First-principles data

Q: What does DD-PBE0 on HSE06 geometries give for C on Si's site in α-quartz SiO2 [P3221] (charge -1, spin 1/2, about C1 symmetry, nucleus: O with 2 Si at 1.60 to 1.61 Å, 3.78 Å from the atom with the most spin) (remark: this charge is never the stable one)?
A: The isotropic ¹⁷O hyperfine constant A_iso is -6.58 MHz, the ¹⁷O axial hyperfine parameter b with A∥ = a + 2b is -0.58 MHz, the e²qQ/h for ¹⁷O is -5.93 MHz and the local spin population from Voronoi analysis is 0.003 electrons.